{"compound": "ZrAgCd", "space_group": "Pnma, no. 62", "method": "r²SCAN", "largest atomic magnetic moment [μ_B]": 0.48, "μ_0M_s [T]": 0.00, "magnitude of the spin polarisation P at the Fermi energy [%]": 0.00, "energy change from FM to the most stable non-FM ordering [meV per magnetic atom]": -9.8}